Calculated properties

According to r2SCAN, an O atom (bonded to 1 Ga and 2 Zn; to 1 In, 1 Ga and 2 Zn without the defect; 3.31 Å from the defect) at interstitial H (charge -1; as a hydroxyl; nearest metals In at 2.5 Å, In at 2.5 Å, In at 2.6 Å, Zn at 2.9 Å and Ga at 3.1 Å) in amorphous InGaZnO4 (remark: not checked against measurements; a learned potential made the glass; metals trap two of the electrons, and in HSE06 such forms are almost never as stable as charge +1; includes a lasting rearrangement of the glass; without the cell's charged background, about 0.2 eV higher per unit of positive charge; with the core hole its sign may differ) has an initial-state O 1s binding-energy shift (relative to its element's mean in the defect-free film) of -0.41 eV and an initial-state O 1s binding-energy shift (relative to the same atom without the defect) of -0.50 eV.